Computed values

According to rVV10, GeS2 [P42/nmc, #137] (pressurized to 1 GPa) has a hole conductivity effective mass (directional harmonic mean) of 1.260 m0.
At the DFT-r2SCAN level, BaVAsO6 [P-31m] shows a hole conductivity effective mass (directional harmonic mean) of 1.380 m0 and a ΔE relative to the P312 configuration of -15.90 meV/atom.
According to mTASK, LaHfNbO6 [P312, #149] (remark: doubtful: the run may have ended in a false, metastable or unconverged electronic or spin state) has a hole conductivity effective mass (directional harmonic mean) of 0.930 m0.
At the r²SCAN+D3(BJ) level, C14H8S2 [P21/c] (remark: doubtful: the cell isn't fully relaxed) shows a hole conductivity effective mass (directional harmonic mean) of 2.633 m0.
At the DFT-r2SCAN level, AgBC4N4 [P-43m, #215] (remark: doubtful) shows a hole conductivity effective mass (directional harmonic mean) of 4.631 m0.
At the DFT-r2SCAN level, Rb2GeBr3Cl2I [P1, #1] shows a hole conductivity effective mass (directional harmonic mean) of 0.871 m0 and a median optical excitation energy of 6.823 eV.
At the DFT-r2SCAN level, BaAl2Ti2O8 [P-3, #147] shows a hole conductivity effective mass (directional harmonic mean) of 3.819 m0, a Voigt–Reuss–Hill shear modulus of 29.05 GPa, a Young's modulus (Voigt–Reuss–Hill average) of 77.51 GPa, an elastic constant C11 of 133.6 GPa and an elastic constant C12 of 64.84 GPa.
At the DFT-PBEsol level, AlBiO3 [P-3m1, #164] shows a hole conductivity effective mass (directional harmonic mean) of 1.361 m0.
According to DFT (LDA), Ba2GaNbO6 [P4/mmm, #123] (remark: doubtful) has a hole conductivity effective mass (directional harmonic mean) of 1.380 m0.
According to DFT (LDA), C3H10Cl2N2O4 [P-1] has a hole conductivity effective mass (directional harmonic mean) of 3.594 m0.
According to DFT-PBEsol, Mg2GaAl3O8 [R3m] (+2.4% biaxial strain in the (10-10) plane) has a hole conductivity effective mass (directional harmonic mean) of 1.446 m0, a ΔE vs. the undeformed cell of 11.77 meV/atom and an average in-plane stress (σxx + σyy)/2 (tensile > 0) of 8.177 GPa.
According to AK13, SOI2 [P21/m] has a hole conductivity effective mass (directional harmonic mean) of 0.812 m0.
According to rVV10, C12H12N2Te2 [P-1, #2] (pressurized to 1.5 GPa) has a hole conductivity effective mass (directional harmonic mean) of 0.901 m0.
At the DFT-PBEsol level, SrLa2SnO6 [R-3, #148] shows a hole conductivity effective mass (directional harmonic mean) of 1.186 m0, a Voigt–Reuss–Hill shear modulus of 47.81 GPa, a Young's modulus (Voigt–Reuss–Hill average) of 122.8 GPa, an elastic constant C11 of 204.5 GPa and an elastic constant C12 of 91.78 GPa.
At the DFT-PBEsol level, BaSrHf2O6 [R3m, #160] (remark: doubtful) shows a hole conductivity effective mass (directional harmonic mean) of 1.267 m0.
According to DFT-r2SCAN, Cs2Tl3I2Br3 [C2/m, #12] has a hole conductivity effective mass (directional harmonic mean) of 0.893 m0.
According to DFT-PBEsol, In2Al5As4P3 [R3m, #160] (pressurized to 1 GPa) has a hole conductivity effective mass (directional harmonic mean) of 0.263 m0.
According to DFT-PBEsol, Ba2CdPBi [Cmc21, #36] (remark: doubtful: the gap is so narrow that the bands may be inverted) has a hole conductivity effective mass (directional harmonic mean) of 0.125 m0.
According to optB88-vdW, ScHI2 [R3m, #160] has a hole conductivity effective mass (directional harmonic mean) of 0.981 m0.
At the rev-vdW-DF2 level, ZrSn2PtS8 [P3m1, #156] (uniaxial ε_[1-100] = +3%, ε⊥ = 0) shows a hole conductivity effective mass (directional harmonic mean) of 1.994 m0, a ΔE vs. the undeformed cell of 7.958 meV/atom and a uniaxial stress (+ tensile, − compressive) of 3.952 GPa.
At the DFT-r2SCAN level, SrHOCl [P63mc, #186] (+2.25% equibiaxial strain in (11-20), other strain components zero) (remark: doubtful) shows a hole conductivity effective mass (directional harmonic mean) of 2.215 m0.
According to mBEEF, low cristobalite (SiO2) has a hole conductivity effective mass (directional harmonic mean) of 1.794 m0.
According to DFT-PBEsol, BaSrMnO4 [I4mm, #107] has a hole conductivity effective mass (directional harmonic mean) of 1.874 m0, a Voigt–Reuss–Hill shear modulus of 65.57 GPa, a Young's modulus (Voigt–Reuss–Hill average) of 166.6 GPa, a largest on-site spin moment of 2.383 μ_B, a Poisson's ratio (Hill) of 0.270 and a speed of sound (longitudinal, polycrystalline) of 5.839 km s⁻¹.
According to DFT-PBEsol, Sr2MnWO6 [P21/c, #14] (+2.4% equibiaxial strain in (100), other strain components zero) (remark: not the ground state; doubtful) has a hole conductivity effective mass (directional harmonic mean) of 0.697 m0.
At the DFT (LDA) level, CF5NS2 [P-1, #2] (+2% (100) biaxial strain) (remark: doubtful) shows a hole conductivity effective mass (directional harmonic mean) of 7.267 m0.
At the mTASK level, Pb2P2O7 [C2/m, #12] shows a hole conductivity effective mass (directional harmonic mean) of 0.806 m0 and a median optical excitation energy of 10.87 eV.
According to DFT-r2SCAN, MgHg2Zn3Te6 [Pmm2, #25] has a hole conductivity effective mass (directional harmonic mean) of 0.214 m0.
At the r²SCAN+rVV10 level, InGaS3 [Cmc21, #36] (-1.2% (010) biaxial strain) shows a hole conductivity effective mass (directional harmonic mean) of 0.811 m0.
According to DFT-PBEsol, K2CdSnBr6 [R3] has a hole conductivity effective mass (directional harmonic mean) of 0.741 m0, a Voigt–Reuss–Hill shear modulus of 6.70 GPa, a Young's modulus (Voigt–Reuss–Hill average) of 18.40 GPa, an elastic constant C11 of 37.27 GPa and an elastic constant C12 of 23.98 GPa.
At the HLE17 level, ordered Al0.5Ga0.5Te [Cm, #8] shows a hole conductivity effective mass (directional harmonic mean) of 0.416 m0.
According to r²SCAN+D3(BJ), C4Se6 [P21/c, #14] (pressurized to 1 GPa) (remark: doubtful) has a hole conductivity effective mass (directional harmonic mean) of 1.468 m0.
At the r²SCAN+D3(BJ) level, BiAsSe3 [R3m, #160] shows a hole conductivity effective mass (directional harmonic mean) of 0.722 m0.